Calculations on Zn$_{2}$Pd$_{4}$HfMg (P4/mmm) with DFT (r2SCAN) yield a permittivity at 633 nm (ε1) of -2.2 and a permittivity at 633 nm (ε2) of 13.
With DFT (r2SCAN), we obtain for TiNbSi (Pnma) a permittivity at 633 nm (ε1) of 2.1 and a permittivity at 633 nm (ε2) of 24.
With DFT (r2SCAN), we obtain for Sn$_{3}$AgY$_{2}$ (Fmmm) a permittivity at 633 nm (ε1) of -6.5 and a permittivity at 633 nm (ε2) of 24.
Calculations on Zn$_{2}$Pt$_{2}$ScCa (P$\bar{3}$m1) with DFT (r2SCAN) yield a permittivity at 633 nm (ε1) of -6.1 and a permittivity at 633 nm (ε2) of 13.
With DFT (r2SCAN), we obtain for LaAu4Zn6 (P-6m2) a permittivity at 633 nm (ε1) of -18 and a permittivity at 633 nm (ε2) of 15.
With r2SCAN+rVV10, we obtain for TiAg$_{3}$Se$_{4}$ (P$\bar{4}$3m) a permittivity at 633 nm (ε1) of 5.1 and a permittivity at 633 nm (ε2) of 0.45.
Calculations on HoRhGe (Pnma) with DFT (r2SCAN) yield a permittivity at 633 nm (ε1) of 5.8 and a permittivity at 633 nm (ε2) of 13.
Calculations on GaPdNi (P4/nmm) with DFT (r2SCAN) yield a permittivity at 633 nm (ε1) of -2.7 and a permittivity at 633 nm (ε2) of 18.
With DFT (r2SCAN), we obtain for LaAuZn2 (Cmcm) a permittivity at 633 nm (ε1) of -1.5 and a permittivity at 633 nm (ε2) of 22.
Calculations on Al$_{2}$Ca$_{3}$Si$_{4}$ (C2/m) with DFT (r2SCAN) yield a permittivity at 633 nm (ε1) of 12 and a permittivity at 633 nm (ε2) of 21.
Calculations on Ta4GeC2Sb (P-6m2) with DFT (r2SCAN) yield a permittivity at 633 nm (ε1) of -2.2 and a permittivity at 633 nm (ε2) of 22.
Calculations on Mg$_{2}$YCa (Fm$\bar{3}$m) with DFT (r2SCAN) yield a permittivity at 633 nm (ε1) of -3.3 and a permittivity at 633 nm (ε2) of 9.8.
Calculations on Y4Au3Ga (Pmm2) with DFT (r2SCAN) yield a permittivity at 633 nm (ε1) of -5.9 and a permittivity at 633 nm (ε2) of 15.
Calculations on In$_{3}$Zn$_{2}$Sr$_{3}$ (Cmcm) with DFT (r2SCAN) yield a permittivity at 633 nm (ε1) of -4.0 and a permittivity at 633 nm (ε2) of 17.
Calculations on tetragonal GaZnPd₂Sr (I4̄m2) with DFT (r2SCAN) yield a permittivity at 633 nm (ε1) of -13 and a permittivity at 633 nm (ε2) of 11.
Calculations on Mg$_{3}$YLa$_{2}$ (P4/mmm) with DFT (r2SCAN) yield a permittivity at 633 nm (ε1) of -8.4 and a permittivity at 633 nm (ε2) of 18.